1. MgPb3I8 (space group P2/m): PBEsol+D3 volume 38 Å³ per atom
2. rhombohedral Na$_3$AuS$_2$ (space group No. 167), Zn$_{\mathrm{Au}}$, site fraction 1/4: PET-OMat-S (machine-learned potential) substitution energy 0.9 eV